1. SbGa3P3As (R3m): PET-OMat-S (machine-learned potential) formation energy per atom -0.2 eV/atom
2. YNi2Zn (R-3m): TPSS formation energy per atom -0.4 eV/atom
3. BaRh2Cu (R-3m): rev-vdW-DF2 formation energy per atom -0.1 eV/atom
4. Sc4As3Se (Pm-3m): HSE06 (remark: doubtful: it includes the strain energy of another functional's geometry) formation energy per atom -1.7 eV/atom